Within DFT-HSE06, the (110) face of Ca4YIn5 in P4/mmm (t_film = 10.7 Å) is found to have a computed Eg of 0.00 eV.
Within PBEsol+DMFT, the (100) face of Mn2Hg5 in P4/mbm (t_film = 4.9 Å) is found to have a computed Eg of 0.00 eV.
Within DFT-PBEsol, the (100) face of Pd4Au3Sn in I4/mmm (t_film = 8.4 Å) is found to have a computed Eg of 0.00 eV.
Within DFT-r2SCAN, the (001) surface of BeP2 in P21/c (3.4 Å film) is found to have a computed Eg of 1.01 eV.
Within HISS, the (11-20) surface of Mn2AuN in R-3m (5.7 Å film) is found to have a computed Eg of 0.00 eV.
Na5AuBr2Cl2 in C2/m was studied in DFT-HSE06, where its computed Eg equals 3.32 eV.
The (001) face of Fe2Pd5 in C2/c (t_film = 3.5 Å) was studied in HISS, where its computed Eg equals 0.00 eV.
Within DFT-HSE06, the (101) surface of CoAuSn4 in P4/mmm (7.4 Å film) is found to have a computed Eg of 0.00 eV.
Within DFT-HSE06, a slab model of the (100) surface of HfAu4Ga (thickness ≈ 7 Å, indexed as {110} in the underlying tetragonal cell) is found to have a computed Eg of 0.00 eV.
Within BEEF-vdW, the (110) surface of LaRhGe in I41md (6.1 Å film) is found to have a computed Eg of 0.00 eV.
Within DFT-HSE06, the (110) face of Zr5TiZn4 in P4/mmm (t_film = 4.6 Å) is found to have a computed Eg of 0.00 eV.
The (0001) face of Au6AgSn8 in R-3 (t_film = 12.5 Å) was studied in DFT-HSE06, where its computed Eg equals 0.00 eV.
The (11-20) face of PtNi3 in R-3m (t_film = 6.5 Å) was studied in DFT (LDA), where its computed Eg equals 0.00 eV.
The (100) face of InAl4As3Sb2 in Imm2 (t_film = 8.4 Å) was studied in DFT-r2SCAN, where its computed Eg equals 1.03 eV.
Within DFT-HSE06, CsCO3 in R-3c is found to have a computed Eg of 0.00 eV.
Y3AgZn2 in P4/mmm was studied in DFT (LDA), where its computed Eg equals 0.00 eV.
Within HISS, Co2Pt3Ni4 in C2/m is found to have a computed Eg of 0.00 eV.
Within DFT-HSE06, the (11-20) surface of Ag2CuAl2 in R3m (8.6 Å film) is found to have a computed Eg of 0.00 eV.
BaCaCdPAs in Cmc21 was studied in DFT-HSE06, where its computed Eg equals 1.52 eV.
Experimentally, bulk Cr2AlC (MAX phase, P63/mmc) has a band gap of 0 eV (a metal, no gap). The (11-20) face of chromium aluminum carbide (Cr2AlC) in R-3m (t_film = 8.4 Å) was studied in DFT (LDA), where its computed Eg equals 0.00 eV.
Within DFT-HSE06, sulvanite-type copper vanadium selenide is found to have a computed Eg of 1.76 eV.
The (100) surface of In8Sn3 in C2/m (15.3 Å film) was studied in DFT-PBEsol, where its computed Eg equals 0.00 eV.
Within HISS, GeSi5 in P21/m is found to have a computed Eg of 1.38 eV.
Within HSE03, the (100) surface of La2Cu2O5 in Pbam (8.1 Å film) is found to have a computed Eg of 0.00 eV.
The (110) face of W3GeSi5 in I4mm (t_film = 9.1 Å) was studied in DFT-r2SCAN, where its computed Eg equals 0.00 eV.
SrGa6 in P4/mmm was studied in optB88-vdW, where its computed Eg equals 0.00 eV.
Within vdW-DF-cx, the (110) face of WNi3Zn2 in P4/mmm (t_film = 7.5 Å) is found to have a computed Eg of 0.00 eV.
Within HISS, a (110) film of Pd8Te (about 12 Å thick, with Pt for the outermost Pd) is found to have a computed Eg of 0.00 eV.
Within DSH, Cu2Al2STe3 in C2 is found to have a computed Eg of 2.33 eV.
The (010) face of BiIn3Se6 in P21/m (t_film = 4.1 Å) was studied in DFT-HSE06, where its computed Eg equals 2.30 eV.
CaZnO2 in Pnma was studied in DFT (LDA), where its computed Eg equals 2.12 eV.
In the lab, ZnTe (zinc blende, F-43m) shows a band gap of 2.25 eV. Within DFT-HSE06, zinc telluride (ZnTe) in Pmmn is found to have a computed Eg of 2.10 eV.